Fe6CN2 (#162); SevenNet-0 (machine-learned potential); bulk modulus: 223 GPa
Mg2FeTaN4 (#10); GGA-PBEsol (remark: not the ground state); calculated band gap: 0.0 eV
Hg2BeSeTe2 (#156); DFT-LDA; volume: 28 Å³ per atom
CuSbS (#31); DFT-LDA (remark: doubtful: it includes the strain energy of another functional's geometry); energy of formation: -0.1 eV per atom
Cd2Al2Se3Te2 (#164), -3% biaxial strain parallel to (0001); HSE06+D3; strain normal to the (0001) plane: 1.728 %
Cu2C3S3 (#2); BEEF-vdW (remark: doubtful: it includes the strain energy of another functional's geometry); energy of formation: 0.0 eV per atom
MgBeSi2As4 (I-4); LAK; hole mass (harmonic mean over directions): 0.285 m_e
Al3NO7 (#160); MACE-MPA-0 (machine-learned potential); energy of formation: -2.1 eV per atom
ordered Sn1.5Si1.5N4 (#146); AM05 (remark: doubtful: it includes the strain energy of another functional's geometry); energy of formation: -0.3 eV per atom
Sc2MnTeO8 (#65), ferromagnetic; TASK; largest spin moment on one atom: 3.150 μB; median energy of the optical transitions: 6.930 eV
wurtzite-stannite copper zinc germanium selenide; rSCAN (remark: doubtful: the gap is so narrow that the bands may be inverted); mean electron mass: 0.06 electron masses
Zr3VTa6Si8 (#1); MACE-MPA-0 (machine-learned potential) (remark: without LO-TO splitting); top optical phonon: 459 cm⁻¹
NaHgSe (#12), -1% [001] uniaxial strain; GGA-PBEsol; volume: 27 Å³ per atom
Hf3Ti3CoSb2 (#189); HSE06 hybrid DFT; volume: 19 Å³ per atom
ErZrBi (#129); HSE06 hybrid DFT; spin polarisation near the Fermi level: -79.62 %; largest spin moment on one atom: 2.255 μB
ZrMnIrGe (F-43m); MS2; hole mass (harmonic mean over directions): 0.345 m_e